Calculated properties

[r2SCAN meta-GGA] Au8Ag4Si [Pmm2]: mean imaginary dielectric constant ε₂ due to interband transitions at wavelengths of 800 to 2500 nm = 56
[r2SCAN meta-GGA] Pb3NiHo5 [P6_3/mcm]: mean imaginary dielectric constant ε₂ due to interband transitions at wavelengths of 800 to 2500 nm = 29
[r2SCAN meta-GGA] In3Pt2Sc2Ge [Cm]: mean imaginary dielectric constant ε₂ due to interband transitions at wavelengths of 800 to 2500 nm = 28
[r2SCAN meta-GGA] Sn2RhLa5 [Pbam]: mean imaginary dielectric constant ε₂ due to interband transitions at wavelengths of 800 to 2500 nm = 28
[r2SCAN meta-GGA] Ga3PtTa2 [P6_3/mmc]: mean imaginary dielectric constant ε₂ due to interband transitions at wavelengths of 800 to 2500 nm = 38
[r2SCAN meta-GGA] Al2IrNiMn4 [P-4m2]: mean imaginary dielectric constant ε₂ due to interband transitions at wavelengths of 800 to 2500 nm = 24
[r2SCAN meta-GGA] Al2GaLa2Si [P-6m2]: mean imaginary dielectric constant ε₂ due to interband transitions at wavelengths of 800 to 2500 nm = 16
[r2SCAN+rVV10] La7C2Bi3 [Cmmm]: mean imaginary dielectric constant ε₂ due to interband transitions at wavelengths of 800 to 2500 nm = 20
[r2SCAN meta-GGA] InLi2 [Cmcm]: mean imaginary dielectric constant ε₂ due to interband transitions at wavelengths of 800 to 2500 nm = 12
[r2SCAN meta-GGA] ScPtZn2 [Pmmn]: mean imaginary dielectric constant ε₂ due to interband transitions at wavelengths of 800 to 2500 nm = 14
[r2SCAN meta-GGA] NiZrHfAs [P2_1/m]: mean imaginary dielectric constant ε₂ due to interband transitions at wavelengths of 800 to 2500 nm = 33
[r2SCAN meta-GGA] Cu2PtSc [I4/mmm]: mean imaginary dielectric constant ε₂ due to interband transitions at wavelengths of 800 to 2500 nm = 9.0
[r2SCAN+rVV10] PtNiS4 [C2/m]: mean imaginary dielectric constant ε₂ due to interband transitions at wavelengths of 800 to 2500 nm = 16
[r2SCAN meta-GGA] NbIrPd [Cmcm]: mean imaginary dielectric constant ε₂ due to interband transitions at wavelengths of 800 to 2500 nm = 34
[r2SCAN meta-GGA] PdNi4 [Immm]: mean imaginary dielectric constant ε₂ due to interband transitions at wavelengths of 800 to 2500 nm = 39
[r2SCAN meta-GGA] Y3Pd2Ge4 [C2/m]: mean imaginary dielectric constant ε₂ due to interband transitions at wavelengths of 800 to 2500 nm = 27